We ran HSE06 on r2SCAN geometries on an In atom (neighbours O at 2.06, 2.07, 2.16, 2.22 and 2.25 Å; nearest metal In at 3.15 Å; 4.41 Å from the defect) at an O vacancy (charge +1; the missing O was bonded to 1 In, 1 Ga and 1 Zn; nearest metals Ga at 1.7 Å, Zn at 2.1 Å, In at 2.2 Å, Zn at 2.8 Å and Zn at 3.0 Å) in a-InGaZnO4 (remark: a learned potential made the glass; this form is never the stable one in HSE06) and found that its local s spin magnetization inside the PAW sphere is 0.002 electrons, its np↑ − np↓ within the atomic PAW sphere is 0.001 electrons and its local d spin magnetization in the PAW sphere is 0.000 electrons.

When a C atom (in C8H24N4Ta; bonded to 3 H and N; one of 8 alike) of the adsorbed product of the step Ta(NMe2)5 → Ta(NMe2)4* + NMe2* on clean Ru(0001) (adsorbate coverage of 0.99 per nm²) is calculated with r2SCAN ΔSCF on r2SCAN+rVV10 geometries (remark: its lab check passed, but had no case like this; the product may have lower forms), the EB(C 1s) (EF = 0, calibrated to one experimental line) is 285.71 eV.

When the gas-phase reaction GeFCl3 → GeFCl2 + Cl is calculated with a collision-limit estimate on r2SCAN-D4//PBE0-D3(BJ) (remark: not checked against measurements), the log10(k∞,max/s⁻¹) at 200 °C is -23.0, the log10(k∞,max/s⁻¹) at 300 °C is -15.9 and the log10(k∞,max/s⁻¹) at 400 °C is -10.9.

When PH2 adsorbed on Cu(111) is calculated with r2SCAN+rVV10//rev-vdW-DF2 (remark: the same calculation in rev-vdW-DF2 missed its lab check), the ΔE_form (ref. PH3(g) and H2(g)) is -1.00 eV.

We ran rev-vdW-DF2//r2SCAN+rVV10 on the etch step *AlF3 + HCl(g) → *AlF3-Cl + H (on 1 O) (HCl splitting its H-Cl bond) on fluorinated α-Al2O3(0001), with 15.3 bridging F per nm² (simulation cell with a 1.37 nm² cross-section parallel to the surface) (remark: not checked against measurements; a lower path may exist; a surface atom is also pulled from its site) and found that its activation energy from the adsorbed state is 4.47 eV, its ΔETS (relative to the separated reactants) is 4.34 eV and its maximum energy climb along the reaction path, from any state to a later one is 4.47 eV.

We ran rev-vdW-DF2 on SiHN(CH3)2 on the Si/Ti-terminated C54 TiSi2(131) surface (a < b < c setting) and found that its net Bader charge of the adsorbate is -0.37 e, its ΔΦ upon adsorption (1 adsorbate per 1.11 nm²) is -0.50 eV and its wavenumber of the stiffest harmonic adsorbate mode is 3011 cm^-1.

When the aqueous conversion of [Y(HO2)2(OH)(H2O)3] (distorted dodecahedral, singlet, ligand bound by 2 O and 2 OH, protonated at coordinated O ×2) to [Y(HO2)2(OH)(H2O)5] (capped square antiprismatic, singlet, ligand bound by 2 O and 1 OH, protonated at O and coordinated O) (balanced by liquid water; ligand, in any protonation state: peroxide) is calculated with LC-ωPBE-D3(BJ)/SMD//B3LYP-D4 with no outer waters (remark: not checked against measurements), the standard free energy change ΔG° at 25 °C is 32.5 kJ mol⁻¹.

When wurtzite GaN co-doped with Ca (16.7% of cation sites) and Hf (16.7% of cation sites) (film orientation (0001), 0% biaxial strain, Ga32Ca8Hf8N48 simulation cell, one quasi-random structure) is calculated with DFT-LDA (remark: not checked against measurements), the squared thickness-mode coupling factor k_t² is 7.8 %.

We ran r2SCAN+rVV10//rev-vdW-DF2 on the reaction Ir(cod)(Cp)* + O* → Ir(cyclo[CCH2CH2CHCHCH2CH2CH])(Cp)* + OH* on Ir(111) (cod: 1,5-cyclooctadiene) (remark: this method puts whole depositions too far uphill) and found that its energy change of the surface reaction, each species adsorbed on its own is -2.71 eV.

We ran RPBE on r2SCAN geometries on Sc-site Si at the (111) superlattice intrinsic stacking fault in cubic Al3Sc in Pm-3m (rigid-body shift (1/3)[-1-12]) (remark: not checked against measurements) and found that its E_seg at the site nearest the fault plane, negative for binding is -0.342 eV.

We ran harmonic transition-state theory on optB88-vdW//rev-vdW-DF2 on the bond scission of adsorbed CH2C(CH)CH2 that gives CH2C(C)CH2* and H* on molybdenum (111) (remark: the same calculation in rev-vdW-DF2 missed its lab check on barriers) and found that its log10(k1/s⁻¹), forward step, T = 200 °C is 9.4, its log10(k1/s⁻¹), forward step, T = 300 °C is 10.0, its log10(k1/s⁻¹), forward step, T = 400 °C is 10.5 and its log10 of the reverse rate constant in s⁻¹ at 300 °C, per site at unit coverages is 5.1.

We ran DD-RSH-CAM on In-site Ba in cubic InP in F-43m and found that its dNN(Ba–P) at q = +1 is 2.95 Å, its Ba off-site displacement, q = +1 is 1.23 Å, its dNN(Ba–P) at q = 0 is 2.88 Å, its Ba off-site displacement, q = 0 is 1.04 Å, its dNN(Ba–P) at q = -1 is 2.88 Å and its Ba off-site displacement, q = -1 is 0.92 Å.

When the gas-phase dissociative ionization e⁻ + ZrCl2(NMe2)2 → ZrCl2(NMe2)⁺ + NMe2 + 2 e⁻ is calculated with PBE0-D3(BJ)//ωB97X-D3(BJ) (remark: not checked against measurements), the reaction threshold energy from thermochemistry at 0 K is 10.46 eV.

We ran CCSD(T)//ωB97X-D3(BJ) on dissociative ionization of gaseous WCl2Br2 into WClBr2 + Cl⁺ + 2 e⁻ by electron impact (remark: not checked against measurements) and found that its reaction threshold energy from thermochemistry at 0 K is 16.68 eV.

We ran ωB97M-V//r2SCAN+rVV10 on the ligand transfer F* + HCl → Cl* + HF, which hands Cl to a top Si atom (originally bonded to 3 N and 1 F) on (0001) surface of β-Si3N4 covered with 6.0 F/nm² and 6.0 NH/nm² (simulation cell with a 1.50 nm² cross-section parallel to the surface) (remark: r2SCAN+rVV10 missed its lab check on barriers) and found that its activation energy from the adsorbed state is 2.23 eV, its ΔETS (relative to the separated reactants) is 1.98 eV, its Ea,rev (from the adsorbed products) is 1.59 eV and its highest overall barrier between any state and a later state, with the desorption step counted is 2.23 eV.

When the gas-phase reaction Se(OSiMe3)2 → Se(OSiMe3) + OSiMe3 is calculated with r2SCAN-D4//PBE0-D3(BJ) (remark: not checked against measurements), the reaction enthalpy for bond cleavage at 298 K is 279.4 kJ mol⁻¹.

When an adatom of Cr on free-standing monolayer h-BN is calculated with r2SCAN+rVV10+SOC (remark: the electrons may not be bound; such values missed their lab check), the (0/-) acceptor level above the valence band is 5.26 eV and the charge-state transition energy E(0/-1) on the absolute vacuum scale is -0.78 eV.

We ran r2SCAN+rVV10 on the etch step (*O)2SiF2 + CH2F2(g) → (*O)SiF3 + *OCH2F (CH2F2 breaking the Si-O back bond; once the site has reacted with 1 HF) on α-cristobalite SiO2(101) with 4.9 single silanols per nm² (1.63 nm² cell) and found that its bond length d_Si–F in the product for the bond formed in the reaction is 1.57 Å and its bond length d_O–C in the product for the bond formed in the reaction is 1.41 Å.

We ran r2SCAN-D4/SMD//B3LYP-D4 on the aqueous-phase attack of H2O on the oxide of SiGe (modeled by the Ge(OH)3-OSi(OH)3 cluster) with rupture of the Ge–O bond (3 additional explicit water molecules, pure water, associative mechanism) (remark: this method missed its lab check) and found that its Gibbs free energy of the reactant complex relative to the separated reactants at 25 °C is -4.2 kJ mol⁻¹, its ΔG of the first intermediate (adduct) vs. separated reactants at 25 °C is 9.9 kJ mol⁻¹, its ΔG(separated reactants → adduct Int2) at 25 °C is 31.4 kJ mol⁻¹, its free energy of adduct intermediate IM3 with respect to the isolated reactants at 25 °C is 27.8 kJ mol⁻¹ and its ΔGPC relative to isolated reactants (T = 25 °C) is 3.3 kJ mol⁻¹.

When the gas-phase ion-pair formation e⁻ + SiF2(NHtBu) → SiF(NHtBu)⁺ + F⁻ + e⁻ is calculated with B2GP-PLYP-D3(BJ)//ωB97X-D3(BJ) (remark: not checked against measurements), the reaction threshold energy from thermochemistry at 0 K is 9.78 eV.

When the TaSi2(10-12) slab with one S atom substituted at the Ta site 3.3 Å below its Si-terminated surface (S shifts off the site during geometry optimization) is calculated with rev-vdW-DF2 (remark: this method missed its lab check on pure metals; a host atom moved far off its site; metastable, as a structure with a displaced host atom lies lower), the substitution energy of S for Ta (S referenced to gas-phase H2S minus H2, Ta to solid Ta) is 3.32 eV and the ΔE_seg (this site minus the equivalent site at 4.2 Å depth) is -0.45 eV.

We ran r2SCAN on r2SCAN+rVV10 geometries on a freestanding (010)-oriented monoclinic ZrO2 (P21/c) thin film with a thickness of 6 cation layers (surface loading of 1 HF for every 27 Å² of each face) (remark: not checked against measurements; sensitive to the arrangement of H) and found that its magnitude of the vacuum-level offset between the two faces is 0.00 eV.

When the reaction SiH3CH3(g) → SiH2CH3* + H* (dissociative adsorption) at the two atoms of one dimer (bare Ge and bare Ge) on clean Si(001)-2×1 whose outermost atomic layer is Ge (cell cross-section 2.36 nm² parallel to the surface) is calculated with HSE06-D3(BJ)//r2SCAN+rVV10 (remark: not checked against measurements), the energy of adsorption before reaction, with negative values for bound states is -0.63 eV and the reaction energy ΔE, separated reactants → product is -1.77 eV.

We ran transition-state theory on r2SCAN+rVV10 on the ligand transfer O* + Hacnac → O-H* + acnac* (acnac = 4-iminopent-2-en-2-olate), which hands acnac to a top Hf atom (originally bonded to 5 O) on amorphous HfO2 at zero adsorbate coverage (simulation cell with a 1.19 nm² cross-section parallel to the surface) (remark: not checked against measurements; one patch of a glass that a learned potential made) and found that its log10 of the kinetic constant in s⁻¹ for the adsorbed molecule passing over the barrier at 150 °C is 9.0, its log10 of the kinetic constant in s⁻¹ for the adsorbed molecule passing over the barrier at 250 °C is 9.7 and its log10 of the kinetic constant in s⁻¹ for the adsorbed molecule passing over the barrier at 350 °C is 10.1.

When the reactant complex of the gas-phase abstraction Pt(CH3)2(cod) + CH3 → Pt(cyclo[CH2CH2CHCHCH2CHCHCH])(CH3)2 + CH4 (doublet; cod: 1,5-cyclooctadiene) is calculated with ωB97X-D3(BJ), the entropy change from the isolated reactants at 298 K and 1 bar is -149.6 J/(mol K), the length of the additional Pt-C bond between the two reactants is 2.18 Å, the Pt-C Mayer bond order (extra bond between the reactants) is 0.84, the total Hirshfeld charge of the reactant 1 fragment is 0.13 e and the summed atomic spin populations Σρ_spin of the reactant 1 fragment is 0.70.

When the reaction SnH2* → Sn* + H2(g) (elimination from an adsorbed fragment; the group's H leaves with one of its own H atoms) bridging neighbouring atoms of two dimers in one row (Si and Si) on otherwise H-covered Si(001)-2×1 (2.36 nm² cell) is calculated with HSE06-D3(BJ)//r2SCAN+rVV10 (remark: its k-points omit Γ, so the gap may be too wide), the position of the reacted slab's lowest empty electronic state relative to E_vac after release of any product gas is -3.51 eV.

When monoclinic ZrO2 of space group P21/c doped with Y (6.25% of cation sites) and Si (3.12% of cation sites), compensated by vacancies on 1.56% of O sites (unstressed, disorder represented by a single Zr29Y2SiO63 quasirandom cell) is calculated with r2SCAN+rVV10 (remark: not checked against measurements), the ε∞ (mean) is 4.71.

We ran scalar-relativistic r2SCAN on an isolated pair of neutral H and He atoms (lowest electronic state found, spin-unrestricted) and found that its net number of unpaired electrons at 0.25 Å is 1, its net number of unpaired electrons at 0.3 Å is 1, its net number of unpaired electrons at 0.35 Å is 1, its net number of unpaired electrons at 0.4 Å is 1, its net number of unpaired electrons at 0.45 Å is 1 and its net number of unpaired electrons at 0.5 Å is 1.

We ran HSE06 ΔSCF on r2SCAN geometries on the complex formed by In-site W and O-site N in cubic In2O3 (charge +2, on the In site with 6 O at 2.13 to 2.23 Å, atom: W with 1 N at 1.80 Å and 5 O at 1.91 to 2.30 Å, part of the defect) (remark: such values missed their lab check, which had only other elements) and found that its W 4f core-level binding energy shift relative to substitutional W on the In site in charge state +3 is -1.35 eV.

When a substitutional chlorine impurity (Cl_O) in an amorphous oxide of Ga and Zn in the atomic ratio 1:1 (O site, first coordination shell in the undefected structure: 2 Ga (1.83, 1.84 Å) + 1 Zn (1.98 Å)) is calculated with HISS (remark: a learned potential made the glass; not checked against measurements; one site in one model), the energy of reaction of ½Cl2 with the oxygen vacancy of charge 0 to give a filled site of charge +1 (Fermi level at the bottom of the conduction band, negative if energetically favourable) is -1.05 eV and the energy of reaction of ½Cl2 with the oxygen vacancy of charge +2 to give a filled site of charge +1 (Fermi level at the bottom of the conduction band, negative if energetically favourable) is -3.82 eV.

When the H-elimination step cyclo[CH(O)CH2CH2CHCHCH2CH2CH]* → cyclo[CCH2CH2CH(O)CHCH2CH2CH]* + H* on an Rh(111) slab is calculated with harmonic transition-state theory on optB88-vdW//rev-vdW-DF2 (remark: the same calculation in rev-vdW-DF2 missed its lab check on barriers), the log10(k1/s⁻¹), forward step, T = 200 °C is 9.9, the log10(k1/s⁻¹), forward step, T = 300 °C is 10.4, the log10(k1/s⁻¹), forward step, T = 400 °C is 10.8 and the log10 of the reverse rate constant in s⁻¹ at 300 °C, per site at unit coverages is 6.5.

We ran r2SCAN with HSE06 band edges on interstitial W in 4H-SiC (remark: a lower state may be missing; a charge may not be stable) and found that its q_max (stable charge states) is 4 e.